Calculations on a neutral Bi-on-In antisite (site 2 of 2) in In3BiTe4 in I4/mmm (32-atom cell) with vdW-DF2 yield a density of states N(E) averaged over approximately E<sub>F</sub> ± 0.4 eV of 0.456 states/eV per atom.
Calculations on neutral Ni<sub>Rh</sub> in In3 Mg3 Ni1 Rh2 in P-62m, hexagonal (27-atom cell) with PBEsol yield a density of states N(E) averaged over approximately E<sub>F</sub> ± 0.4 eV of 0.476 states/eV per atom.
Calculations on ordered WGe<sub>0.2</sub>Si<sub>1.8</sub> in I4mm, tetragonal with r2SCAN yield a density of states N(E) averaged over approximately E<sub>F</sub> ± 0.4 eV of 0.110 states/eV per atom.
Calculations on Al1 Ga1 Ti12 Zn2 in Fm-3, cubic with r2SCAN yield a density of states N(E) averaged over approximately E<sub>F</sub> ± 0.4 eV of 1.107 states/eV per atom and a mixing energy relative to Ti<sub>6</sub>ZnGa and Ti<sub>6</sub>ZnAl in the Pm-3 structure of -0.013 meV atom⁻¹.
With MVS, we obtain for neutral Va<sub>P</sub> in Ba1 P1 Pd1 in P-6m2, hexagonal (24-atom cell) (remark: doubtful) a density of states N(E) averaged over approximately E<sub>F</sub> ± 0.4 eV of 0.405 states/eV per atom.
Calculations on Pt1 Ta1 in Pmma, orthorhombic with HSE06 yield a density of states N(E) averaged over approximately E<sub>F</sub> ± 0.4 eV of 0.389 states/eV per atom.
With optB86b-vdW, we obtain for Ge2 Hf1 Mo1 Zr1 in Cmmm, orthorhombic a density of states N(E) averaged over approximately E<sub>F</sub> ± 0.4 eV of 0.369 states/eV per atom.
Calculations on Zn<sub>Cu</sub> in Cu1 Hf3 in P4/mmm, tetragonal (1 in 8) with BEEF-vdW yield a density of states N(E) averaged over approximately E<sub>F</sub> ± 0.4 eV of 0.936 states/eV per atom.
With PBEsol, we obtain for In<sub>Ir</sub> (site 3 of 4) in monoclinic BaIrO<sub>3</sub> in C2/m, monoclinic (1 in 6) a density of states N(E) averaged over approximately E<sub>F</sub> ± 0.4 eV of 0.468 states/eV per atom, a spin polarization near the Fermi level of -10.26 %, a total magnetic moment per cell of 2.28 μ_B and a highest spin magnetic moment among all atomic sites of 0.590 μ_B.
Calculations on Ag1 Pd1 Y2 in P4/mmm, tetragonal with r2SCAN yield a density of states N(E) averaged over approximately E<sub>F</sub> ± 0.4 eV of 0.660 states/eV per atom.
Calculations on Lu<sub>In</sub> in NaCl-type InTe (1 in 16) with r2SCAN yield a density of states N(E) averaged over approximately E<sub>F</sub> ± 0.4 eV of 0.421 states/eV per atom.
Calculations on Sr2MgGa3Sn4 in C222 with MS0 yield a density of states N(E) averaged over approximately E<sub>F</sub> ± 0.4 eV of 0.388 states/eV per atom.
With vdW-DF-C09, we obtain for Ir substituting for Co in MnCo2Al in Fm-3m (1 in 16) a density of states N(E) averaged over approximately E<sub>F</sub> ± 0.4 eV of 0.684 states/eV per atom, a spin polarization near the Fermi level of 70.10 %, a total magnetic moment per cell of 32.22 μ_B and a highest spin magnetic moment among all atomic sites of 2.535 μ_B.
With HSE06, we obtain for Ag1 La4 Zn3 in P4/mmm, tetragonal a density of states N(E) averaged over approximately E<sub>F</sub> ± 0.4 eV of 0.778 states/eV per atom.
Calculations on Se2 Ti3 in I4/mmm, tetragonal with LDA yield a density of states N(E) averaged over approximately E<sub>F</sub> ± 0.4 eV of 0.673 states/eV per atom.
With HSE06, we obtain for Ti<sub>Ta</sub> (site 2 of 4) in Mo1 Ta7 in P2/m, monoclinic (1 in 28) a density of states N(E) averaged over approximately E<sub>F</sub> ± 0.4 eV of 0.915 states/eV per atom.